{"compound": "Sr2OCl2", "space_group": "Ibam", "method": "DD-r2SCANH with spin-orbit coupling", "difference between the lowest direct and fundamental band gaps (E_dir − E_g) in DD-r2SCANH [eV]": 0.04}
{"compound": "SrGaH5", "space_group": "Pnma", "method": "r2SCAN", "volume [Å³ per atom]": 12.6}
{"compound": "CuMgInTe3", "space_group": "C2221", "system": "(101) surface", "method": "r2SCAN+rVV10", "IP [eV]": 5.12}
{"compound": "ZrAuCd", "space_group": "P63/mmc", "method": "r2SCAN", "shear modulus G [GPa]": 44, "E-modulus [GPa]": 117}
{"compound": "BaZnO2", "space_group": "Cmcm", "method": "r2SCAN", "E_form [eV per atom]": -2.26}
{"compound": "CdZn3S4", "space_group": "P-43m", "system": "neutral Zn vacancy defect (Vac(Zn)), Zn-rich", "method": "r2SCAN+rVV10", "E_form [eV]": 4.61}
{"compound": "Cs2Pb2Te3", "space_group": "C2/c", "method": "r2SCAN+rVV10", "E_form [eV per atom]": -0.84}
{"compound": "NaYSe2", "space_group": "R-3m", "method": "r2SCAN+rVV10", "shear modulus G [GPa]": 30, "E-modulus [GPa]": 73}
{"compound": "MoRu3P2", "space_group": "Pmn21", "method": "r2SCAN", "magnetic moment per atom [μ_B/atom]": 0.00}
{"compound": "Cd4TeS3", "space_group": "I-42m", "method": "r2SCAN", "volume [Å³ per atom]": 27.5}
{"compound": "ScBC", "space_group": "Cmcm", "system": "(010) surface, sites: 2", "method": "RPA, on RPBE's structures", "E_ads^RPA(CO) [eV]": -1.30}
{"compound": "BaIn2Te4", "space_group": "Cccm", "method": "r2SCAN+rVV10", "K_0 [GPa]": 24}